Task: estimate the harmonic transition-state theory on RPBE//rev-vdW-DF2 result for the reaction Al(CH3CH(CH2)CH3)3* → Al(CH3CH(CH2)CH3)2* + CH3CH(CH2)CH3* on Al/Ni-terminated NiAl(110) precovered with 1.8 CH3CH(CH2)CH3 per nm² (periodic surface cell of 1.64 square nanometres) (remark: an adsorbed state may be short-lived; may be too fast, as any rise to the separated fragments isn't counted; the reactant is unbound in this method, so this means little).
Answer: lg(k_fwd/s⁻¹) at 200 °C 10.3, lg(k_fwd/s⁻¹) at 300 °C 10.7 and lg(k_fwd/s⁻¹) at 400 °C 10.9

Task: estimate the harmonic transition-state theory on optB88-vdW//rev-vdW-DF2 result for the SiH3CH3* → SiH2CH3* + H* step on Si-terminated NiSi2(111) at a CH3 precoverage of 5.2 nm⁻² (periodic surface cell of 1.15 square nanometres) (remark: the same calculation in rev-vdW-DF2 missed its lab check on clean surfaces' barriers).
Answer: lg(k_fwd/s⁻¹) at 200 °C 1.8, lg(k_fwd/s⁻¹) at 300 °C 3.5, lg(k_fwd/s⁻¹) at 400 °C 4.7, log10(k_rev/s⁻¹) at 300 °C, per site at unit coverages 1.4 and common logarithm of the reaction probability per surface collision from the gas phase at 300 °C, layer blocking not included -8.4